Simulation summary

## polar dissociation of an isolated NiHI molecule to NiI⁺ and H⁻ by electron impact
PBE0-D3(BJ)//ωB97X-D3(BJ) results
remark: not checked against measurements; a ground state's spin is unsure
thermochemical threshold E_th(0 K): 10.02 eV

## gas-phase ion-pair formation e⁻ + As(iPr)Cl2 → As(iPr)Cl⁺ + Cl⁻ + e⁻
B2GP-PLYP-D3(BJ)//ωB97X-D3(BJ) results
remark: not checked against measurements
thermochemical threshold E_th(0 K): 7.71 eV

## the gas-phase dissociative ionization e⁻ + InMe2(StBu) → InMe(StBu)⁺ + CH3 + 2 e⁻
r2SCAN-D4//ωB97X-D3(BJ) results
remark: not checked against measurements
thermochemical threshold E_th(0 K): 8.50 eV

## O-loss channel forming IrI⁻ in DEA to gaseous IrOI
B2GP-PLYP-D3(BJ)//ωB97X-D3(BJ) results
remark: not checked against measurements; a ground state's spin is unsure
thermochemical threshold E_th(0 K): 3.14 eV

## gas-phase ion-pair formation e⁻ + HfCl2(NMe2) → HfCl2⁺ + NMe2⁻ + e⁻
PBE0-D3(BJ)//ωB97X-D3(BJ) results
remark: not checked against measurements
thermochemical threshold E_th(0 K): 11.11 eV

## gas-phase ion-pair formation e⁻ + nBuNH2 → NH2CH2CH2⁺ (rearranged) + C2H5⁻ + e⁻, parent molecule: butylamine
PBE0-D3(BJ)//ωB97X-D3(BJ) results
remark: not checked against measurements
thermochemical threshold E_th(0 K): 9.26 eV

## gas-phase dissociative electron attachment e⁻ + InMe(OiPr) → In(OiPr) + CH3⁻
ωB97M-V//ωB97X-D3(BJ) results
remark: not checked against measurements
thermochemical threshold E_th(0 K): 0.62 eV

## gas-phase dissociative ionization e⁻ + TaF5(py) → TaF4(py) + F⁺ + 2 e⁻, py: pyridine
B2GP-PLYP-D3(BJ)//ωB97X-D3(BJ) results
remark: not checked against measurements
thermochemical threshold E_th(0 K): 23.73 eV

## gas-phase DEA reaction MoF2Cl4 + e⁻ → MoFCl4 + F⁻
B2GP-PLYP-D3(BJ)//ωB97X-D3(BJ) results
remark: not checked against measurements
thermochemical threshold E_th(0 K): -0.29 eV

## the gas-phase dissociative electron attachment e⁻ + Nb(NtBu)(NEt2)2 → Nb(NtBu)(NEt2) + NEt2⁻
ωB97M-V//ωB97X-D3(BJ) results
remark: not checked against measurements; a ground state's spin is unsure
thermochemical threshold E_th(0 K): 3.29 eV

## gas-phase dissociative ionization e⁻ + Ir(acac)(chd) → Ir(acac)⁺ + chd + 2 e⁻, acac: acetylacetonato, chd: 1,3-cyclohexadiene
ωB97M-V//ωB97X-D3(BJ) results
remark: not checked against measurements
thermochemical threshold E_th(0 K): 10.96 eV

## gas-phase dissociative ionization e⁻ + TeH(iPr) → TeH⁺ + iPr + 2 e⁻
PBE0-D3(BJ)//ωB97X-D3(BJ) results
remark: not checked against measurements
thermochemical threshold E_th(0 K): 11.05 eV

## gas-phase ion-pair formation e⁻ + BMe(OH)2 → B(OH)2⁺ + CH3⁻ + e⁻
B2GP-PLYP-D3(BJ)//ωB97X-D3(BJ) results
remark: not checked against measurements
thermochemical threshold E_th(0 K): 11.19 eV

## the gas-phase dissociative electron attachment e⁻ + Si(vinyl)3 → Si(vinyl)2 + C2H3⁻
r2SCAN-D4//ωB97X-D3(BJ) results
remark: not checked against measurements
thermochemical threshold E_th(0 K): 2.70 eV

## polar dissociation of an isolated SnBrI3 molecule to SnBrI2⁺ and I⁻ by electron impact
B2GP-PLYP-D3(BJ)//ωB97X-D3(BJ) results
remark: not checked against measurements
thermochemical threshold E_th(0 K): 7.22 eV

## electron-impact cracking of RuBr2(CO)4 gas to RuBr2(CO)3⁺ + CO + 2e⁻
PBE0-D3(BJ)//ωB97X-D3(BJ) results
remark: not checked against measurements
thermochemical threshold E_th(0 K): 10.08 eV

## gas-phase dissociative electron attachment e⁻ + AlMe2(nPr) → AlMe2⁻ + nPr
ωB97M-V//ωB97X-D3(BJ) results
remark: not checked against measurements
thermochemical threshold E_th(0 K): 2.49 eV

## the gas-phase ion-pair formation e⁻ + ZrCl(NH2) → ZrCl⁺ + NH2⁻ + e⁻
r2SCAN-D4//ωB97X-D3(BJ) results
remark: not checked against measurements; a ground state's spin is unsure
thermochemical threshold E_th(0 K): 10.40 eV

## the gas-phase dissociative electron attachment e⁻ + InFBr → InF⁻ + Br
ωB97M-V//ωB97X-D3(BJ) results
remark: not checked against measurements
thermochemical threshold E_th(0 K): 1.01 eV

## the gas-phase dissociative electron attachment e⁻ + CuH2 → CuH + H⁻
r2SCAN-D4//ωB97X-D3(BJ) results
remark: not checked against measurements
thermochemical threshold E_th(0 K): 0.93 eV

## gas-phase dissociative ionization e⁻ + TeH(OSiMe3) → TeH + OSiMe3⁺ (rearranged) + 2 e⁻
r2SCAN-D4//ωB97X-D3(BJ) results
remark: not checked against measurements
thermochemical threshold E_th(0 K): 8.59 eV

## the gas-phase ion-pair formation e⁻ + PH2(OSiMe3) → PH(OSiMe3)⁺ + H⁻ + e⁻
ωB97M-V//ωB97X-D3(BJ) results
remark: not checked against measurements
thermochemical threshold E_th(0 K): 9.83 eV

## polar dissociation of an isolated WOBr molecule to WBr⁺ and O⁻ by electron impact
CCSD(T)//ωB97X-D3(BJ) results
remark: not checked against measurements; some of this molecule's thresholds have a large triples correction
thermochemical threshold E_th(0 K): 13.99 eV

## the gas-phase ion-pair formation e⁻ + Ge(OEt)4 → Ge(OEt)3⁻ + OEt⁺ (rearranged) + e⁻
B2GP-PLYP-D3(BJ)//ωB97X-D3(BJ) results
remark: not checked against measurements
thermochemical threshold E_th(0 K): 7.71 eV

## the gas-phase dissociative ionization e⁻ + NMe2 → NMe + CH3⁺ + 2 e⁻, parent molecule: dimethylaminyl radical
ωB97M-V//ωB97X-D3(BJ) results
remark: not checked against measurements
thermochemical threshold E_th(0 K): 12.82 eV

## gas-phase OH⁺ formation via e⁻ + ZnCl(OH) → ZnCl + OH⁺ + 2e⁻
r2SCAN-D4//ωB97X-D3(BJ) results
remark: not checked against measurements
thermochemical threshold E_th(0 K): 17.02 eV

## gas-phase dissociative ionization e⁻ + Ni(dmamp)2 → Ni(dmamp) + dmamp⁺ (rearranged) + 2 e⁻, dmamp: 1-dimethylamino-2-methyl-2-propoxo
PBE0-D3(BJ)//ωB97X-D3(BJ) results
remark: not checked against measurements
thermochemical threshold E_th(0 K): 9.11 eV

## gas-phase dissociative electron attachment e⁻ + Si(nBu)Cl2 → Si(nBu)Cl + Cl⁻
r2SCAN-D4//ωB97X-D3(BJ) results
remark: not checked against measurements
thermochemical threshold E_th(0 K): 0.09 eV

## gas-phase DEA reaction BH2(NH3) + e⁻ → BH(NH3) + H⁻
CCSD(T)//ωB97X-D3(BJ) results
remark: not checked against measurements; a ground state's spin is unsure; spin-contaminated
thermochemical threshold E_th(0 K): 3.43 eV

## gas-phase dissociative electron attachment e⁻ + SiI(NMe2)3 → SiI(NMe2)2⁻ + NMe2
PBE0-D3(BJ)//ωB97X-D3(BJ) results
remark: not checked against measurements
thermochemical threshold E_th(0 K): 2.03 eV

## electron-induced loss of a singly charged hydrogen cation from gas-phase CH2ClI leaving neutral CHClI and 2 free electrons
r2SCAN-D4//ωB97X-D3(BJ) results
thermochemical threshold E_th(0 K): 17.44 eV

## gas-phase dissociative ionization e⁻ + Sn(OMe)2 → Sn(OMe)⁺ + OCH3 + 2 e⁻
ωB97M-V//ωB97X-D3(BJ) results
remark: not checked against measurements
thermochemical threshold E_th(0 K): 9.88 eV